Calculated properties

Within transition-state theory on optB88-vdW//r2SCAN+rVV10, the reaction [C5H13O2Si]* + Mo(CO)6 → [C5H13O2Si]Mo(CO)5* + CO at a full inhibitor layer of trimethoxy(propyl)silane (bound by Si(nPr)(OMe)3 + H* → SiC5H13O2* + CH4O; 2.8 per nm²), less one molecule per cell, on amorphous SiO2 with 4.1 OH/nm² (at a gas pressure of 10 Pa, in a 1.45 nm² simulation cell) (remark: not checked against measurements; one patch of a glass that a learned potential made; the slab has a lower form; with estimated vibrations) is found to have a log10 of the net rate per site in s⁻¹ at 150 °C, ignoring competing reactions of -9.7, a log10 of the net rate per site in s⁻¹ at 250 °C, ignoring competing reactions of -8.0 and a log10 of the net rate per site in s⁻¹ at 350 °C, ignoring competing reactions of -6.9.

The reaction [C2H3O2]* + HfCp(NMe2)3 → NMe2* + [C2H3O2]Hf(C5H5)(NMe2)2 (HfCp(NMe2)3 = (cyclopentadienyl)tris(dimethylamido)hafnium) at a full inhibitor layer of acetic acid (bound by AcOH + NH2* → C2H3O2* + NH3; 4.3 per nm²), less one molecule per cell, on amorphous Si3N4 with 4.3 NH2 and 4.3 NH per nm² (1.16 nm² cell, gas at 10 Pa) was studied in transition-state theory on rev-vdW-DF2//r2SCAN+rVV10 (remark: not checked against measurements; from a constrained structure, not a true saddle; its edge-sharing tetrahedra may be unusually reactive; one patch of a glass that a learned potential made; the separated products may be too high; the slab has a lower form; with estimated vibrations), where its log10 of the net rate per site in s⁻¹ at 150 °C, ignoring competing reactions equals -17.1, its log10 of the net rate per site in s⁻¹ at 250 °C, ignoring competing reactions equals -14.8 and its log10 of the net rate per site in s⁻¹ at 350 °C, ignoring competing reactions equals -13.2.

The reaction [C4H9S]* + AlMe3 → Me* + [C4H9S]AlMe2 (AlMe3 = trimethylaluminium) at a full inhibitor layer of butanethiol (bound by BuSH → C4H9S* + ½ H2; 5.7 per nm²) on clean (0001) facet of Ru (at a gas pressure of 10 Pa, in a 1.57 nm² simulation cell) was studied in transition-state theory on rev-vdW-DF2//r2SCAN+rVV10 (remark: not checked against measurements; from a constrained structure, not a true saddle; the top may be a constrained point on the way into the layer; with estimated vibrations), where its log10 of the net rate per site in s⁻¹ at 150 °C, ignoring competing reactions equals -22.0, its log10 of the net rate per site in s⁻¹ at 250 °C, ignoring competing reactions equals -17.8 and its log10 of the net rate per site in s⁻¹ at 350 °C, ignoring competing reactions equals -14.9.

The reaction Si2H6 → SiH3* + SiH3* on Si0.5Ge0.5(100)-p(2×2) (bare surface, buckled dimers) (at a gas pressure of 10 Pa, in a 1.22 nm² simulation cell) was studied in transition-state theory on rev-vdW-DF2//r2SCAN+rVV10 (remark: this method missed its lab check on sticking probabilities; a lower path may exist; one random arrangement of the alloy; with estimated vibrations), where its log10 of the net rate per site in s⁻¹ at 150 °C, ignoring competing reactions equals -3.2, its log10 of the net rate per site in s⁻¹ at 250 °C, ignoring competing reactions equals -2.7, its log10 of the net rate per site in s⁻¹ at 350 °C, ignoring competing reactions equals -2.3 and its log10 of the net rate per site in s⁻¹ at 450 °C, ignoring competing reactions equals -2.0.

Within transition-state theory on rev-vdW-DF2//r2SCAN+rVV10, the reaction HfCl4 → HfCl3* + Cl* at a full inhibitor layer of butanethiol (bound by BuSH → C4H9* + S* + ½ H2; 2.7 per nm²), less one molecule per cell, on clean (110) facet of W (at a gas pressure of 10 Pa, in a 1.48 nm² simulation cell) (remark: not checked against measurements; an unconfirmed saddle; with estimated vibrations) is found to have a log10 of the net rate per site in s⁻¹ at 150 °C, ignoring competing reactions of 4.1, a log10 of the net rate per site in s⁻¹ at 250 °C, ignoring competing reactions of 4.0 and a log10 of the net rate per site in s⁻¹ at 350 °C, ignoring competing reactions of 3.6.

Within transition-state theory on r2SCAN+rVV10, the reaction O-H* + MoOF4 → O-MoOF3* + HF at a full inhibitor layer of acetylacetone (enol) (bound by Hacac + OH* → C5H7O2* + H2O; 3.6 per nm²), less one molecule per cell, on amorphous Al2O3 with 7.2 OH/nm² (at a gas pressure of 10 Pa, in a 1.11 nm² simulation cell) (remark: not checked against measurements; from a constrained structure, not a true saddle; one patch of a glass that a learned potential made; the slab has a lower form; the top may be a constrained point on the way into the layer; with estimated vibrations) is found to have a log10 of the net rate per site in s⁻¹ at 250 °C, ignoring competing reactions of 3.6, a log10 of the net rate per site in s⁻¹ at 400 °C, ignoring competing reactions of 2.6 and a log10 of the net rate per site in s⁻¹ at 550 °C, ignoring competing reactions of 2.0.

Within transition-state theory on rev-vdW-DF2//r2SCAN+rVV10, the reaction [C2H5O]* + MoOCl4 → Cl* + [C2H5O]MoOCl3 at a full inhibitor layer of ethanol (bound by EtOH → C2H5O* + ½ H2; 6.7 per nm²), less one molecule per cell, on clean TiN (100) facet (at a gas pressure of 10 Pa, in a 1.78 nm² simulation cell) (remark: not checked against measurements; no saddle was found; the adsorbed product is only the whole precursor, with a bridging ligand; the products lie above the transition state; with estimated vibrations) is found to have a log10 of the net rate per site in s⁻¹ at 250 °C, ignoring competing reactions of 3.3, a log10 of the net rate per site in s⁻¹ at 400 °C, ignoring competing reactions of 4.1 and a log10 of the net rate per site in s⁻¹ at 550 °C, ignoring competing reactions of 4.1.

The reaction [C5H7O2]* + Hf(NMe2)4 → NMe2* + [C5H7O2]Hf(NMe2)3* (Hf(NMe2)4 = tetrakis(dimethylamido)hafnium) at a full inhibitor layer of acetylacetone (enol) (bound by Hacac + OH* → C5H7O2* + H2O; 3.3 per nm²) on amorphous HfO2 with 6.7 OH per nm² (1.19 nm² cell, gas at 10 Pa) was studied in transition-state theory on rev-vdW-DF2//r2SCAN+rVV10 (remark: not checked against measurements; a product has no bond to the surface, and might desorb; from a constrained structure, not a true saddle; one patch of a glass that a learned potential made; with estimated vibrations), where its log10 of the net rate per site in s⁻¹ at 150 °C, ignoring competing reactions equals -26.5, its log10 of the net rate per site in s⁻¹ at 250 °C, ignoring competing reactions equals -22.7 and its log10 of the net rate per site in s⁻¹ at 350 °C, ignoring competing reactions equals -20.1.

Within transition-state theory on optB88-vdW//r2SCAN+rVV10, the reaction [C5H9O2]* + Hf(NMe2)4 → NMe2* + [C5H9O2]Hf(NMe2)3* (Hf(NMe2)4 = tetrakis(dimethylamido)hafnium) at a full inhibitor layer of pivalic acid (bound by tBuCOOH → C5H9O2* + ½ H2; 3.4 per nm²), less one molecule per cell, on clean (111) facet of Cu (at a gas pressure of 10 Pa, in a 1.48 nm² simulation cell) (remark: not checked against measurements; a product has no bond to the surface, and might desorb; an unconfirmed saddle; the product can fall back, so it assumes a further step that takes 1 s; with estimated vibrations) is found to have a log10 of the net rate per site in s⁻¹ at 150 °C, ignoring competing reactions of -6.2, a log10 of the net rate per site in s⁻¹ at 250 °C, ignoring competing reactions of -6.1 and a log10 of the net rate per site in s⁻¹ at 350 °C, ignoring competing reactions of -6.3.

The reaction Hf(NMe2)4 → C8H23HfN4* + H* (by C-H scission; Hf(NMe2)4 = tetrakis(dimethylamido)hafnium) at a full inhibitor layer of aniline (bound by aniline → C6H6N* + ½ H2; 2.0 per nm²), less one molecule per cell, on clean (0001) facet of Co (at a gas pressure of 10 Pa, in a 1.47 nm² simulation cell) was studied in transition-state theory on optB88-vdW//r2SCAN+rVV10 (remark: not checked against measurements; assumes that the H is carried off; no path to this product was searched; with estimated vibrations), where its log10 of the net rate per site in s⁻¹ at 150 °C, ignoring competing reactions equals 1.7, its log10 of the net rate per site in s⁻¹ at 250 °C, ignoring competing reactions equals 0.4 and its log10 of the net rate per site in s⁻¹ at 350 °C, ignoring competing reactions equals -0.5.

The reaction [C2H5O]* + Mo(PhEt)2 → [C2H5O]Mo(PhEt)* + PhEt (Mo(PhEt)2 = bis(ethylbenzene)molybdenum) at a full inhibitor layer of ethanol (bound by EtOH → C2H5O* + ½ H2; 5.9 per nm²) on clean (110) facet of Mo (at a gas pressure of 10 Pa, in a 1.54 nm² simulation cell) was studied in transition-state theory on optB88-vdW//r2SCAN+rVV10 (remark: not checked against measurements; from a constrained structure, not a true saddle; the final products' energy is unknown; with estimated vibrations), where its log10 of the net rate per site in s⁻¹ at 150 °C, ignoring competing reactions equals -40.9, its log10 of the net rate per site in s⁻¹ at 250 °C, ignoring competing reactions equals -33.5 and its log10 of the net rate per site in s⁻¹ at 350 °C, ignoring competing reactions equals -28.4.

Within transition-state theory on r2SCAN+rVV10, the reaction O-H* + Mo(NtBu)2(NMe2)2 → O-Mo(NtBu)2(NMe2)* + HNMe2 (Mo(NtBu)2(NMe2)2 = bis(tert-butylimido)bis(dimethylamido)molybdenum) on Cu2O(100) with a bridging OH density of 5.6 nm⁻², as a model of the native oxide on Cu (at a gas pressure of 10 Pa, in a 1.43 nm² simulation cell) (remark: this method missed its lab check on sticking probabilities) is found to have a log10 of the net rate per site in s⁻¹ at 150 °C, ignoring competing reactions of 4.1, a log10 of the net rate per site in s⁻¹ at 250 °C, ignoring competing reactions of 3.5, a log10 of the net rate per site in s⁻¹ at 350 °C, ignoring competing reactions of 2.0 and a log10 of the net rate per site in s⁻¹ at 450 °C, ignoring competing reactions of 0.9.

Within transition-state theory on ωB97M-V//r2SCAN+rVV10, the reaction [C4H8O]H* + Ru(EtCp)2 → [C4H8O]Ru(EtCp)* + EtCpH (Ru(EtCp)2 = bis(ethylcyclopentadienyl)ruthenium) at a full inhibitor layer of butanal (bound by butanal + H* → C4H9O*; 3.0 per nm²) on hydroxylated monoclinic ZrO2(-111) facet bearing 4.5 bridging OH groups per square nanometer (at a gas pressure of 10 Pa, in a 1.33 nm² simulation cell) (remark: not checked against measurements; from a constrained structure, not a true saddle; the separated products may be too high; with estimated vibrations) is found to have a log10 of the net rate per site in s⁻¹ at 150 °C, ignoring competing reactions of -20.1, a log10 of the net rate per site in s⁻¹ at 250 °C, ignoring competing reactions of -16.6 and a log10 of the net rate per site in s⁻¹ at 350 °C, ignoring competing reactions of -14.2.